First-principles data

Te in a 2 µm thick Si layer doped to 5 × 10¹⁴ cm⁻³ by VASP (PBE, one k-point) => first level above the valence edge 0.506 eV, last level's depth under the conduction edge 0.382 eV, log10 of the dark current -16.5 A/cm²